Crystal  Case  Functional  Isotropic ¹¹B hyperfine coupling a [MHz]  Axial ¹¹B hyperfine coupling b (A∥ = a + 2b) [MHz]  Quadrupole coupling eQVzz/h of ¹¹B [MHz]  Net spin on the atom (in its Voronoi cell) [electrons]
hexagonal BN  B_N-Mg_B associate, at the measured lattice, charge +2, spin 1/2, about Cs symmetry, nucleus: B with 3 N at 1.43 to 1.48 Å, 2.52 Å from the atom with the most spin, mean of 2 alike  PBEsol on HSE06 geometries  13.8  1.39  3.43  0.010